crystal & functional & remark & 300 K min. thermal conductivity (Cahill-Pohl) [W/m·K] & Cahill–Pohl κ_min in the high-temperature limit [W/m·K] & longitudinal sound velocity v_l [km s⁻¹] & shear sound velocity [km s⁻¹] \\
\hline
amorphous Hf80Al20 oxynitride with 48% N & r²SCAN+rVV10 & a learned potential made the glass & 0.94 & 1.1 & 4.98 & 2.60 \\
melt-quenched amorphous (ZrO2)0.72(ZnO)0.28 & r²SCAN+rVV10 & a learned potential made the glass & 1.0 & 1.2 & 5.80 & 2.93 \\
melt-quenched amorphous (ZnO)0.539(MgO)0.337(In2O3)0.067(Ga2O3)0.056 & r²SCAN+rVV10 & a learned potential made the glass & 1.0 & 1.2 & 5.63 & 2.82 \\
amorphous In19Se81 & r²SCAN+rVV10 & a learned potential made the glass; its conductivities tend to be high & 0.29 & 0.29 & 2.38 & 1.31 \\
amorphous Zn69Ga22In9 oxide & r²SCAN+rVV10 & a learned potential made the glass & 0.92 & 1.0 & 5.01 & 2.48 \\
melt-quenched amorphous HfO2–Y2O3–MgO (84.7 mol% HfO2, 5.8 mol% Y2O3, 9.5 mol% MgO) & r²SCAN+rVV10 & a learned potential made the glass & 0.88 & 0.97 & 4.61 & 2.41 \\
melt-quenched amorphous (Al2O3)0.5(HfO2)0.387(Sc2O3)0.113 & r²SCAN+rVV10 & a learned potential made the glass & 1.2 & 1.4 & 6.14 & 3.31 \\
melt-quenched amorphous (ZnO)0.54(GeO2)0.3(SnO2)0.16 & r²SCAN+rVV10 & a learned potential made the glass & 0.94 & 1.1 & 4.96 & 2.58 \\
melt-quenched amorphous Ge31Sb33Se36 (at.%) & r²SCAN+rVV10 & a learned potential made the glass; its conductivities tend to be high & 0.34 & 0.35 & 2.76 & 1.55 \\
a-Al$_{0.5}$Si$_{0.34}$B$_{0.16}$O$_{1.67}$ & r²SCAN+rVV10 & a learned potential made the glass & 1.2 & 1.4 & 6.07 & 3.60 \\
melt-quenched amorphous Si21Sb15Te64 (at.%) & r²SCAN+rVV10 & a learned potential made the glass; its conductivities tend to be high & 0.23 & 0.24 & 2.19 & 1.20 \\
amorphous B47N46C7 at 3.114 g/cm³ & r²SCAN+rVV10 & a learned potential made the glass; the glass is under strong stress & 1.9 & 4.8 & 13.8 & 8.38 \\
melt-quenched amorphous ZnO–In2O3 (79.5 mol% ZnO, 20.5 mol% In2O3) & r²SCAN+rVV10 & a learned potential made the glass & 0.89 & 0.99 & 4.91 & 2.40 \\
melt-quenched amorphous B68N32 (at.%, mass density 3.021 g cm⁻³) & r²SCAN+rVV10 & a learned potential made the glass & 1.9 & 5.1 & 14.3 & 8.81 \\
melt-quenched amorphous (La2O3)0.368(HfO2)0.529(Bi2O3)0.103 & r²SCAN+rVV10 & a learned potential made the glass & 0.69 & 0.74 & 4.09 & 2.10 \\
amorphous Si50Ge22Ti22Ba6 oxide & r²SCAN+rVV10 & a learned potential made the glass & 0.86 & 0.94 & 4.67 & 2.74 \\
melt-quenched amorphous (Bi2O3)0.595(SiO2)0.276(Nb2O5)0.129 & r²SCAN+rVV10 & a learned potential made the glass & 0.53 & 0.55 & 2.99 & 1.64 \\
melt-quenched amorphous B67Si24N9 (mass density 2.292 g cm⁻³) & r²SCAN+rVV10 & a learned potential made the glass & 1.6 & 2.4 & 9.74 & 5.88 \\
melt-quenched amorphous Ge30Sb8Te27Se35 (at.%) & r²SCAN+rVV10 & a learned potential made the glass; its conductivities tend to be high & 0.26 & 0.27 & 2.30 & 1.25 \\
non-crystalline ZnO-SiO$_2$ (30 mol% SiO$_2$, balance ZnO) & r²SCAN+rVV10 & a learned potential made the glass & 0.97 & 1.1 & 5.18 & 2.67 \\
melt-quenched amorphous As11Te59Se30 (at.%) & r²SCAN+rVV10 & a learned potential made the glass; its conductivities tend to be high & 0.23 & 0.23 & 2.11 & 1.14 \\
melt-quenched amorphous (Al2O3)0.449(TiO2)0.551 & r²SCAN+rVV10 & a learned potential made the glass & 1.4 & 1.8 & 7.69 & 4.05 \\
melt-quenched amorphous Ge23Se53S24 (at.%) & r²SCAN+rVV10 & a learned potential made the glass; its conductivities tend to be high & 0.26 & 0.26 & 2.17 & 1.18 \\
melt-quenched amorphous (Al2O3)0.438(ZrO2)0.266(La2O3)0.125(TiO2)0.172 & r²SCAN+rVV10 & a learned potential made the glass & 1.2 & 1.4 & 6.29 & 3.39 \\
melt-quenched amorphous Ag7Sb43Se50 (at.%) & r²SCAN+rVV10 & a learned potential made the glass; its conductivities tend to be high & 0.28 & 0.28 & 2.39 & 1.23 \\
melt-quenched amorphous (Al2O3)0.383(MgO)0.34(SiO2)0.241(B2O3)0.035 & r²SCAN+rVV10 & a learned potential made the glass & 1.3 & 1.7 & 7.40 & 4.09 \\
melt-quenched amorphous Ge10Sb11Te12Se67 (at.%) & r²SCAN+rVV10 & a learned potential made the glass; its conductivities tend to be high & 0.24 & 0.25 & 2.12 & 1.14 \\
amorphous As21Ge5Te74 & r²SCAN+rVV10 & a learned potential made the glass; its conductivities tend to be high & 0.23 & 0.24 & 2.15 & 1.16 \\
melt-quenched amorphous Si0.62Ca0.38O1.22N0.27 & r²SCAN+rVV10 & a learned potential made the glass & 1.1 & 1.3 & 6.35 & 3.58 \\
amorphous Sn63Zn26In11 oxide & r²SCAN+rVV10 & a learned potential made the glass & 0.96 & 1.1 & 5.19 & 2.64 \\
melt-quenched amorphous (Nb2O5)0.58(La2O3)0.42 & r²SCAN+rVV10 & a learned potential made the glass & 0.74 & 0.80 & 4.31 & 2.19 \\
amorphous Si58H42 at 1.839 g/cm³ & r²SCAN+rVV10 & a learned potential made the glass & 0.99 & 1.1 & 5.82 & 3.34 \\